compound & space group & system & functional & result \\
\hline
ScVO$_{4}$ (scandium orthovanadate) & P2/c & neutral vacancy on the vanadium sublattice, calculated in a cell of 48 atoms & AM05+U & total magnetization of the cell 4.996 μB; largest local magnetic moment (spin contribution) 1.050 μB \\
La$_{4}$As$_{3}$Se & P2/c & neutral vacancy on the La sublattice (next to 4 As and 2 Se), calculated in a cell of 32 atoms & SOGGA & DOS within ~0.4 eV of E$_{F}$ 0.201 states/eV per atom \\